Simulation summary

Within r²SCAN, tetragonal SnTcO4 in I41md is found to have a calculated bandgap energy of 0.91 eV.

Within r²SCAN, tetragonal V2MnB2 in P4/mbm is found to have a net spin moment of 0.00 μ_B/atom.

The (1 1 6) surface plane of tetragonal Sc3Zr2Co4Pd6Al5 in I-4m2 was studied in r²SCAN, where its surface formation energy equals 1.91 J/m^2.

Within HSE06, rhombohedral NaBiMgIrO6 in R3 is found to have a calculated bandgap energy of 1.07 eV.

triclinic Li2CrSi4O10 in P-1 was studied in r2SCAN+U+rVV10, where its rigidity modulus equals 31 GPa and its Young's modulus equals 73 GPa.

Within HSE06, tetragonal Mn4SiTe2 in I4/mmm is found to have a calculated smallest valence-to-conduction band separation at the same k-point of 1.12 eV.

tetragonal NdMn2GeSi in I4mm was studied in r²SCAN, where its crystallographic density Dx equals 6.41 g/cm3, its formation energy ΔEcp relative to the most competing phases equals 2 meV atom⁻¹ and its density of states at the Fermi level equals 0.49 per eV per atom.

Ag2InGe in P63/mmc was studied in r²SCAN, where its net spin moment equals 0.00 μ_B/atom.

Within r2SCAN+rVV10, monoclinic Sn2NbTe6 in Pm is found to have a cell volume per atom of 30.7 Å3/atom.

rhombohedral ZnGeC in R-3m was studied in r²SCAN, where its crystallographic density Dx equals 5.50 g/cm3, its formation energy ΔEcp relative to the most competing phases equals 489 meV atom⁻¹, its cohesive energy (E_coh) equals 3.83 eV per atom and its density of states at the Fermi level equals 0.15 per eV per atom.

Within r²SCAN, tetragonal Er2FeNiC2 in P42/mmc is found to have a rigidity modulus of 69 GPa and a Young's modulus of 178 GPa.

Within r²SCAN, monoclinic NaLaTaMoO6 in P21 is found to have a cell volume per atom of 12.7 Å3/atom.